A (10-11) slab of Ag-Cu-Al compound Ag2CuAl2 (R-3m, rhombohedral) (7.4 Å thin film) was studied in HISS, where its work function equals 4.1 eV.